DFT results

- (110) silicon with HfO<sub>2</sub> over an interlayer of SiO<sub>2</sub>, Hf atom (bonded to 6 O at 1.94 to 2.33 Å; 3.2 Å from the defect's centre; 3.4 Å into the amorphous HfO2 from the SiO2/HfO2 interface nearest the channel's lower face) at an O vacancy (charge +1; spin moment 1 μB; 4.8 Å into the amorphous HfO2 from the SiO2/HfO2 interface nearest the channel's upper face) in a stack: DFT-HSE06 (remark: one small model of the interface) ground-state intrinsic atomic orbital (IAO) charge on the hafnium atom 1.56 e